Calculated properties

According to one-shot HSE06 on r2SCAN+rVV10 orbitals and geometries, a free-standing (010) film of 6 cation layers cut from polar orthorhombic (Pca21) HfO2 (polar axis c, 2×1 cell, bare, doped with 2 Al for Hf and 1 O vacancy per 53 Å² cell, dopants in the second cation layer at the face with the higher vacuum level before doping) (remark: the same calculation in r2SCAN+rVV10 missed its lab check; the doped film is only metastable with the dopants in the middle) has a segregation energy from the film's middle (negative if favorable) of -0.135 eV per Al.

At the PBEsol on r2SCAN+rVV10 geometries level, a free-standing (111) film of 6 cation layers cut from polar orthorhombic (Pca21) ZrO2 (polar axis c, 1×2 cell, with 2 × (OH⁻ added on the positive face and H⁺ added on the negative face), doped with 2 Al for Zr and 1 O vacancy per 92 Å² cell, dopants in the outermost cation layer at the polarization's negative face) (remark: the same calculation in r2SCAN+rVV10 missed its lab check; includes a lasting rearrangement of the host) shows a segregation energy from the film's middle (negative if favorable) of -1.015 eV per Al.